| Formula | Symmetry | Theory | Result |
|---|---|---|---|
| tetragonal GaHf2 | I4/mmm | GGA-PBEsol | elastic constant C13 112.3 GPa; elastic constant C33 142.2 GPa; elastic constant C44 107.2 GPa; Drude plasma energy (mean over directions) 4.319 eV; Drude plasma energy (in the basal plane) 4.922 eV; Drude plasma energy (along c) 2.741 eV |
| tetragonal AlCTiY2 | P4/mmm | rSCAN | density of states within about 0.4 eV of the Fermi level 0.714 states/eV per atom |